elementary step SiClF₂* + * → SiF₂* + Cl* on TaSi₂(10-12) with Si termination | RPBE//rev-vdW-DF2 (remark: not checked against measurements) | reaction energy with each species adsorbed separately 0.01 eV